First-principles data

[PBEsol] LaIrCoO6 (P312): computed bandgap = 0.00 eV